Computed values

Formula & Space group & Functional & Result \\
\hline
rhombohedral BiNi2O6Ti & R3 & r2SCAN+U+rVV10 & volume per atom 11.2 A^3/atom \\
tetragonal BNiSb2 & P-4m2 & r2SCAN+rVV10 & density 7.18 g cm⁻³; energy relative to competing phases 88 meV atom⁻¹; atomisation energy per atom 4.27 eV atom⁻¹; density of states at the Fermi energy 0.39 per eV per atom \\
trigonal Hf3MgMo & P3 & DFT-r2SCAN & density 10.39 g cm⁻³; energy relative to competing phases 28 meV atom⁻¹; density of states at the Fermi energy 0.54 per eV per atom \\
tetragonal FePdPt2 & P4/mmm & DFT-r2SCAN & largest atomic magnetic moment 3.60 Bohr magnetons; μ_0M_s 0.00 T; unsigned degree of spin polarisation at EF 0.00 %; energy of the lowest non-ferromagnetic order relative to the ferromagnetic state -17 meV per magnetic atom \\
monoclinic AlNiO2 & P21/m & r2SCAN+U & volume per atom 9.9 A^3/atom \\
tetragonal Cu2O5Y2 & I41/amd & DFT-r2SCAN & largest atomic magnetic moment 0.55 Bohr magnetons; μ_0M_s 0.00 T; energy of the lowest non-ferromagnetic order relative to the ferromagnetic state -67 meV per magnetic atom \\
tetragonal BaLiNbTe4 & I-4 & DD-r2SCANH with spin-orbit coupling & calculated energy band gap 1.12 eV \\
tetragonal Cr2La2O5 & P42/m & r2SCAN+U & G 55 GPa; Young's modulus 145 GPa \\